First-principles data

## neutral As atom interacting with a neutral Sb atom in vacuum, state: lowest found, energy reference: free atoms
scalar-relativistic CCSD(T) results
remark: not checked against measurements
interatomic potential at 0.8 Å: 503.7 eV
interatomic potential at 0.9 Å: 306.8 eV
interatomic potential at 1 Å: 189.8 eV
interatomic potential at 1.1 Å: 120.2 eV
interatomic potential at 1.2 Å: 77.64 eV
interatomic potential at 1.3 Å: 50.48 eV

## SiCl₂I₂ adsorbate on the Si termination of hexagonal MoSi₂(101̄1)
detailed balance with unit sticking on r2SCAN+rVV10//rev-vdW-DF2 results
remark: the same calculation in rev-vdW-DF2 missed its lab check on binding energies
log10(k_d/s⁻¹) for desorption at 200 °C: 11.0
log10(k_d/s⁻¹) for desorption at 300 °C: 12.0
log10(k_d/s⁻¹) for desorption at 400 °C: 12.7